r2SCAN + transition-state theory with a kT/h prefactor run on In dangling bond (back-bonded to two P and one O) near the Al2O3/In-terminated InP(001) interface, 0.4 Å into the InP from interface 2, the lower cation-terminated (001) face of InP against Al2O3, total charge 0, reaction: In-H + H′2 → In-H′ + HH′ (remark: one path at one site in one model; the products have a lower arrangement; not checked against measurements) finished: log10 of the zero-point-corrected reverse rate per second (at 125 °C) = 8.2, log10 of the zero-point-corrected reverse rate per second (at 400 °C) = 10.4
RPBE + transition-state theory with a kT/h prefactor run on a Si dangling bond (backed by three O) near the interface of SiO2 on Si(001) (model 2), 2.6 Å into the amorphous SiO2 from interface 1, total charge 0, reaction: Si• + H2S → Si-SH + H (remark: one path at one site in one model; the bonds that change differ from those named; the released atom ends up bonded, not free; not checked against measurements) finished: log10 of the zero-point-corrected reverse rate per second (at 125 °C) = -1.4, log10 of the zero-point-corrected reverse rate per second (at 400 °C) = 4.7
HSE06 + transition-state theory with a kT/h prefactor run on V_O defect in the interface region of a-Hf0.5Zr0.5O2 on a-SiO2, 0.3 Å into the amorphous Hf0.5Zr0.5O2 from interface 1, total charge 0, reaction: the O vacancy + H2 → 2 H on its cations (remark: one path at one site in one model; the H2 is bound to the site; not checked against measurements) finished: log10 of the zero-point-corrected reverse rate per second (at 125 °C) = -2.5, log10 of the zero-point-corrected reverse rate per second (at 400 °C) = 4.0
HSE06 + transition-state theory with a kT/h prefactor run on In dangling bond (backed by two As and two O) near the Al2O3/In-terminated InAs(001) interface, 1.0 Å into the InAs from interface 1, the upper cation-terminated (001) face of InAs against Al2O3, total charge +1, reaction: In-H + H on an anion → bare In + H2 (remark: one path at one site in one model; may include a change elsewhere in the stack; not checked against measurements) finished: log10 of the zero-point-corrected reverse rate per second (at 125 °C) = -1.1, log10 of the zero-point-corrected reverse rate per second (at 400 °C) = 4.9
LC-ωPBE + transition-state theory with a kT/h prefactor run on Si dangling bond back-bonded to two Si and one O near the HfSiO4/Si(001) interface, 0.6 Å into the Si from interface 2, the lower (001) face of Si against HfSiO4, total charge 0, reaction: Si• + H2S → Si-SH + H (remark: one path at one site in one model; the bonds that change differ from those named; the released atom ends up bonded, not free; not checked against measurements) finished: log10 of the zero-point-corrected reverse rate per second (at 125 °C) = -1.2, log10 of the zero-point-corrected reverse rate per second (at 400 °C) = 4.8
HISS + transition-state theory with a kT/h prefactor run on missing O atom near the interface of SiO2 on a relaxed Si0.5Ge0.5(001) substrate, 0.1 Å into the Si0.5Ge0.5 from interface 1, total charge 0, reaction: Si-Si + H2 → Si-H + H-Si (remark: one path at one site in one model; not checked against measurements) finished: log10 of the zero-point-corrected reverse rate per second (at 125 °C) = -11.0, log10 of the zero-point-corrected reverse rate per second (at 400 °C) = -1.0
HISS + transition-state theory with a kT/h prefactor run on near-interface O vacancy in polar-face SiO2/4H-SiC interface model 4, 5.1 Å into the amorphous SiO2 from interface 1, the Si face, (0001), of 4H-SiC against SiO2, total charge 0, reaction: Si-Si + a free H atom → Si• + H-Si, or a bridge of H (remark: one path at one site in one model; not checked against measurements) finished: log10 of the zero-point-corrected reverse rate per second (at 125 °C) = -16.5, log10 of the zero-point-corrected reverse rate per second (at 400 °C) = -4.2
HSE06 + transition-state theory with a kT/h prefactor run on O vacancy near the amorphous SiO2/β-Ga2O3(-201) interface, 1.7 Å into the β-Ga2O3 from interface 1, total charge +2, reaction: H in the O vacancy + H on a nearby anion → the vacancy + H2 (remark: one path at one site in one model; not checked against measurements) finished: log10 of the zero-point-corrected reverse rate per second (at 125 °C) = 5.5, log10 of the zero-point-corrected reverse rate per second (at 400 °C) = 8.8
HISS + transition-state theory with a kT/h prefactor run on O vacancy near the SiO2/Si0.75Ge0.25(110) interface, Si0.75Ge0.25 coherently strained to Si, 0.1 Å into the Si0.75Ge0.25 from interface 1, total charge +1, reaction: Si-H-Si → Si-Si + H on a nearby anion (remark: one path at one site in one model; the products have a lower arrangement; not checked against measurements) finished: log10 of the zero-point-corrected reverse rate per second (at 125 °C) = -7.3, log10 of the zero-point-corrected reverse rate per second (at 400 °C) = 1.2
r2SCAN+rVV10 + transition-state theory with a kT/h prefactor run on O vacancy near the monoclinic-HfO2(001)/amorphous-SiO2 interface, 6.0 Å into the amorphous SiO2 from interface 1, total charge 0, reaction: Si-Si + HCl → Si-Cl + H-Si (remark: one path at one site in one model; not checked against measurements) finished: log10 of the zero-point-corrected reverse rate per second (at 125 °C) = -10.2, log10 of the zero-point-corrected reverse rate per second (at 400 °C) = -0.5
RPBE + transition-state theory with a kT/h prefactor run on •N=Si2 center near the interface of Si3N4 on Si(001), 1.6 Å into the amorphous Si3N4 from interface 1, total charge 0, reaction: N-H → bare N + H in a nearby bond (remark: one path at one site in one model; the bonds that change differ from those named; the products have a lower arrangement; not checked against measurements) finished: log10 of the zero-point-corrected reverse rate per second (at 125 °C) = 7.1, log10 of the zero-point-corrected reverse rate per second (at 400 °C) = 9.7
RPBE + transition-state theory with a kT/h prefactor run on Si dangling bond back-bonded to two Si and one O near the HfO2/Si(001) interface, 0.4 Å into the Si from interface 1, the upper (001) face of Si against HfO2, total charge 0, reaction: Si• + H2S → Si-SH + H (remark: one path at one site in one model; the bonds that change differ from those named; the released atom ends up bonded, not free; not checked against measurements) finished: log10 of the zero-point-corrected reverse rate per second (at 125 °C) = 10.8, log10 of the zero-point-corrected reverse rate per second (at 400 °C) = 11.9